DFT results

Mg3RhPd2Ga3 [P-62m], Cu substituting for Mg, 1 in 9 by TM (remark: doubtful: it includes the strain energy of another functional's geometry) → substitution energy 0.80 eV
CaZnIn5 [P4/mmm], Au substituting for Zn, 1 in 4 by DFT-PBEsol → substitution energy -0.74 eV
Al6As5Sb [P-4m2], substitutional Sn on the Al site (Sn_Al) (site 3 of 3), 1 in 12 by DFT-PBEsol → substitution energy 1.32 eV
C15 TiCo2, substitutional Hf on the Co site (Hf_Co), 1 in 16 by r²SCAN+rVV10 → substitution energy 0.95 eV